DFT results

Calculations on the reaction Zn-O + H2O → Zn-OH + H-O of one molecule with one Zn-O bond in InGaZnO<sub>4</sub> glass (at one 2.05 Å bond picked for a low transition state, with the attacked Zn bonded to 4 O, and the leaving O to 2 Ga and 2 Zn at angles of 99°, 113° and 126° to the bond, in the product) with r²SCAN+rVV10 (remark: a learned potential made the glass; other bonds change too) yield a Zn–O distance (attacked atom to leaving atom) of 2.96 Å, a Zn···O separation of the attacked centre and the guest molecule's O of 1.90 Å, a d(O_molecule–H_transferred) of 1.58 Å and a distance d(O–H) between the leaving and transferred atoms of 1.01 Å.